Task: estimate the DFT (r2SCAN) result for AgH₃SO₅ (space group P1).
Answer: magnetization M 0.00 Bohr magnetons per atom